First-principles data

monoclinic Sc-Ni-Ru-Ir compound Sc$_6$NiRu$_2$Ir$_3$ (space group C2/m), [010] axis strained uniaxially by +2% by r²SCAN → V/N 16.5 Å3/atom